amorphous InGaZnO4, In atom (bonded to 6 O; 2.78 Å from the defect) at interstitial H (charge +1; as a hydroxyl; nearest metals Zn at 2.2 Å, In at 2.6 Å, Ga at 2.7 Å, In at 2.8 Å and Ga at 2.9 Å) | HSE06 on r2SCAN geometries (remark: such values missed their lab check, which had only other elements; a learned potential made the glass) | C_Q(¹¹⁵In) 111 MHz
α-cristobalite SiO2(101) with 4.9 single silanols per nm², reaction O-Hf(NEt2)3* + H2S → O-Hf(NEt2)2(SH)* + HNEt2 (co-reactant's ligand exchange; following O-H* + Hf(NEt2)4 → O-Hf(NEt2)3* + HNEt2; the grafted Hf is bonded to one O and one OH of the surface), 1.63 nm² cell | rev-vdW-DF2//r2SCAN+rVV10 (remark: r2SCAN+rVV10 missed its lab check on barriers; a higher saddle may lie on the way; a lower path may exist) | activation energy from the adsorbed state 0.86 eV | transition-state energy relative to the separated reactants 0.43 eV | reverse reaction barrier relative to the adsorbed product state 1.01 eV